W (space group Im-3m), randomly placed Ta atoms on W sites, 6.0 per 100 lattice sites | DFT (PBEsol) | ρ: 19.5 g cm⁻³ | volume dilatation referred to a perfect lattice of as many sites (uncertain by no less than 0.5 percentage points): 0.5 %
Ni-doped Σ7 (321)[1̄11] symmetric tilt grain boundary of fcc Rh, occupying Rh lattice sites, 3.7 solutes per nm² | DFT (r2SCAN) | minimum Ni-Rh distance: 2.40 Å | net Bader charge of the Ni solute atom: 0.17 e | solute-induced expansion normal to the boundary (relative to the clean boundary): -0.14 Å
cubic Y2O3 (space group Ia-3), N on O's site next to Si on Y's site, charge +1, C1 symmetry, local vibrational mode: the 2nd highest of 5 | DFT (r2SCAN) (remark: its lab check passed, but had no case like this) | harmonic frequency ω: 771 cm^-1 | harmonic LVM frequency ω with ³⁰Si instead of ²⁸Si as the defect Si atom: 763 cm^-1 | harmonic vibrational frequency with ¹⁸O substituted for ¹⁶O at an O site 1.69 Å from the defect Si atom: 750 cm^-1
amorphous In-Ga-Zn oxide (In:Ga:Zn = 3:2:1), In atom (neighbours O at 2.06, 2.06, 2.14, 2.25 and 2.26 Å; nearest metal Ga at 2.89 Å; 2.01 Å from the defect) at an O vacancy with one H 3.4 Å away (charge 0; as H on metal; the missing O was bonded to 2 In and 2 Ga; the metals nearest to the vacant site are Ga at 1.9 Å, In at 2.0 Å, Zn at 2.2 Å, Ga at 2.9 Å and Zn at 3.7 Å) | LAK on r2SCAN geometries (remark: not checked against measurements; a learned potential made the glass; the isotropic part lacks core polarization; this form is never the stable one in HSE06) | ¹¹⁵In isotropic hyperfine coupling constant: 300 MHz | ¹¹⁵In hyperfine coupling tensor principal component (smallest in magnitude): 274 MHz | ¹¹⁵In hyperfine coupling tensor principal component (intermediate in magnitude): 279 MHz | ¹¹⁵In hyperfine coupling tensor principal component (largest in magnitude): 347 MHz
zinc-blende indium(III) phosphide (space group F4̄3m, No. 216), defect pair of selenium substituting for phosphorus and the indium vacancy, lowest-energy structure taken separately for each charge | DFT (r2SCAN) | defect relaxation volume in charge state -1 at E_F = E_VBM: -12.1 Å3 | relaxation volume at charge -1, Fermi level at the bottom of the conduction band: -25.8 Å3 | lowest (most negative or least positive) strain derivative of the formation energy among defect orientations, (001) biaxial tension, charge state -1, Fermi level at the valence band maximum: 33 meV/% | maximum dE_f/dε over defect orientations for biaxial tensile strain in the (001) plane, q = -1, E_F at the VBM: 54 meV/% | strain derivative of the defect formation energy for uniaxial stress along [110] (tensile strain positive), charge state -1, E_F at the VBM, minimum over defect orientations: 7 meV/% | maximum strain derivative of the defect formation energy over orientations, uniaxial tension along [110], charge state -1, Fermi level at the VBM: 43 meV/%
free-standing (101) slab of tetragonal (P42/nmc) ZrO₂ with 6 cation layers, indexed on a 3.6 × 3.6 × 5.2 Å cell, with 2 H2O taken up on each face, doped with 1 Ti for Zr per 45 Å² cell, dopants in the middle layers | r2SCAN+rVV10 (remark: not checked against measurements; sensitive to the arrangement of H; the k-mesh can miss a band edge) | ionisation energy I (mean of top and bottom faces): 6.87 eV | electron affinity referenced to the mean vacuum level of the two surfaces: 3.13 eV | theoretical band gap (counting any surface states): 3.7 eV
gas-phase reaction SiH₂ClCH₃ + H₂ → SiH₃Cl + CH₄ | CCSD(T)//ωB97X-D3(BJ) (remark: the same calculation in ωB97M-V missed its lab check on activation energies) | ΔH‡ (298 K, singlet path, vs. separated reactants): 285.4 kJ/mol
iridium dioxide (space group P4₂/mnm, No. 136), sodium substituting for iridium, element-rich limits at μ_i = μ_i(pure element) or where a vacancy formation energy reaches zero, other compounds neglected | RPBE on r2SCAN geometries (remark: not checked against measurements) | heat of solution of bulk sodium at the Ir-rich limit: -0.66 eV | heat of solution of bulk sodium at the O-rich limit: -2.49 eV
hydroxylated α-cristobalite SiO₂(101) (single silanols, 4.9 OH/nm²), band of the Hf-Cl stretch of Cl bonded to Hf (mixed with the Hf-O stretch of OH bonded to Hf and Sn; one mode per cell) at the reacting site after the step Sn-O-H* + HfCl4 → Sn-O-HfCl3* + HCl (earlier: SnCl4 binds at O-H and loses Cl as HCl, then H2O replaces the grafted group's Cl with OH, releasing HCl (three times)), A_cell = 1.6 nm² | r2SCAN+rVV10 (remark: the product may have lower forms) | d_avg of the bonds involved in the stretching mode: 2.318 Å | longitudinal Cartesian force constant between the bonded atoms: 15.6 eV/Å²
molybdenum (space group Im3̄m, No. 229), Cu-P pair (Cu on Mo's site and P on Mo's site), 108-site supercell, pair separation 4.45 Å, lattice-site separation 4.46 Å, 2 common host neighbors | DFT (r2SCAN) | minimum P-Mo distance: 2.72 Å | off-center displacement of P: 0.00 Å
monoclinic HfO2 (space group P21/c), Nb on Hf's site next to Y on Hf's site, charge 0, atom: O with 1 Nb at 1.89 Å, 1 Hf at 2.17 Å and 1 Y at 2.24 Å, 1.9 Å from the defect | PBEsol ΔSCF on r2SCAN geometries (remark: such values missed their lab check) | O 1s core-level shift relative to the same site in the perfect crystal: 0.15 eV | O 1s XPS chemical shift vs. the mean of all oxygen sites in the defect-free crystal: -0.09 eV
gallium(III) antimonide (space group F4̄3m, No. 216), tensile axis ∥ [100], all other σ_ij = 0 | DFT (r2SCAN) | minimum acoustic wave modulus ρv_min² (25% strain in tension): 4.4 GPa